Simulation summary

| formula | case | theory | remark | infrared intensity I⊥ (per cell, field perpendicular to the surface plane) [km/mol] |
|---|---|---|---|---|
| α-cristobalite SiO₂(101) surface with 4.9 single silanol groups per nm² | band of the O-H stretch of OH bonded to Si (the higher in wavenumber of 2 such; one mode per cell) at the reacting site after the step O-SiMe3* + Si2Cl6 → O-Si(SiCl3)Cl2* + SiMe3Cl (earlier: SiMe3(NMe2) binds at O-H and loses NMe2 as HNMe2; SiCl3 = trichlorosilyl), 1.6 nm² cell | r2SCAN+rVV10 | not checked against measurements; the product may have lower forms | 46 |
| otherwise hydrogen-covered silicon (110) face | band of the bend of SiH bonded to three Si (4 modes per cell) beside the reacting site before the step SiH3Cl(g) → SiH3* + Cl* (at two bonded surface atoms (bare Si and bare Si)), 1.3 nm² cell | DFT-PBEsol | not checked against measurements | 1.6 |
| β-Si₃N₄(0001) with NH₂ and NH coverages of 6.0 and 6.0 nm⁻² | band of the rock of NH2 bonded to two Si (one mode per cell) at the reacting site after the step N-H* + MoF6 → N-MoF5* + HF, 1.5 nm² cell | r2SCAN+rVV10 | not checked against measurements; other bonds also changed, which the equation doesn't show; the product may have lower forms | 2.6 |